Calculated properties

Compound, System, Functional, Remark, Result
isolated slab with 6 metal-atom layers built from bulk P42/nmc HfO₂ in the (110) orientation, "indexed in a 3.6 × 3.6 × 5.2 Å basis, double-sided replacement of oxygen with NH, 1 per side per 26 Å² cell", r²SCAN+rVV10, "not checked against measurements; the film left that phase as it relaxed, and what it became depends on the search; the bare film was held to its symmetry", "reaction energy relative to the bare film per O replaced by NH, with NH₃ consumed and H₂O released (negative if favorable) 0.104 eV"
"freestanding ZrO₂ membrane with (011) faces and 12 cation layers, derived from the polar oIII polymorph (Pca2_1)", "polar axis ∥ c, H₂O adsorbed on both sides (3 per side per 38 Å² cell), the positive side losing 1 H⁺ per cell to the negative side", one-shot HSE06 on r²SCAN+rVV10 orbitals and geometries, "not checked against measurements; rough, as the bare film leaves this phase", H₂O adsorption energy per cell relative to the bare film (negative = favorable) -5.977 eV
a free-standing (001) film of 6 cation layers cut from polar orthorhombic (Pca21) Hf0.5Zr0.5O2, "polar axis c, Hf and Zr in alternate planes, with 2 H2O taken up on each face per 26 Å² cell, faces named by its polarization as cut", PBEsol on r²SCAN+rVV10 geometries, "the same calculation in r2SCAN+rVV10 missed its lab check; the film left that phase as it relaxed, and what it became depends on the search; rough, as the bare film leaves this phase", ΔE per adsorbed H₂O with respect to the clean film (negative when adsorption is favored) -1.561 eV